* HF attack on a GaCl<sub>2</sub>(H<sub>2</sub>O)-SbH<sub>2</sub> cluster representing GaSb with Ga–Sb bond rupture in aqueous medium, 3 further explicit waters, etchant at 1 mol/L, a path on which the metal first binds the new group: PBE0-D3(BJ)/SMD//B3LYP-D4 (remark: this method missed its lab check; includes the metal's uptake of water; the metal may hold too few waters) Gibbs energy change ΔG for forming the prereaction complex from the separated reactants at 25 °C -1.1 kJ mol⁻¹, G(TS1) − G(separated reactants) for Ga–F bond formation with H transfer at 25 °C 35.8 kJ mol⁻¹, ΔG(INT1) at 25 °C relative to separated reactants (scissile bond intact, incoming non-water ligand coordinated to the metal) -2.2 kJ mol⁻¹, TS2 free energy referenced to the free reactants (H-transfer step, T = 25 °C) 69.7 kJ mol⁻¹, Gibbs free energy of the second intermediate (bond intact, new non-water ligand on the metal) relative to the separated reactants at 25 °C 51.4 kJ mol⁻¹, Gibbs free energy of TS3 (Ga-Sb bond cleavage) relative to the separated reactants at 25 °C 58.9 kJ mol⁻¹